K2EuSiSe5 (space group P21/c) by BLYP → unit cell dimension a 12.159 Å, length of lattice vector b 10.306 Å, length of lattice vector c 9.258 Å, β angle 91.11 degrees